Simulation summary

crystal & system & functional & mean Bader charge of Zr [e] & mean Bader charge of O [e] \\
\hline
m-ZrO₂ (P21/c) & in-plane cell vectors of the polar phase's (011) plane scaled by +1% biaxial strain, own orientation of lowest energy & r2SCAN+rVV10 & 2.68 & -1.34 \\
polar orthorhombic (Pca21) ZrO2 with uncompensated vacancies on 1.56% of the O sites & (111) film at +2% biaxial strain, Zr32O63 cell & r2SCAN+rVV10 & 2.65 & -1.35 \\